DFT results

crystal  space group  method  net magnetization [Bohr magnetons per atom]
AgBiSnSe3  P3m1  r2SCAN+rVV10  0.0
MnCu2O4  Imma, No. 74  r²SCAN  0.1
CsSbF6  R-3, No. 148  PBE0  0.0
Ta4TeBr  P4mm, No. 99  r2SCAN+rVV10  0.0
BiSnIn4Ce2  I4/mmm, No. 139  r²SCAN  0.0
elpasolite YNaCs2Br6  -  HSE  0.0
FeBa4O5  Pmmm, No. 47  r2SCAN+U+rVV10  0.0
SrWO4  P6422  GGA-PBE  0.0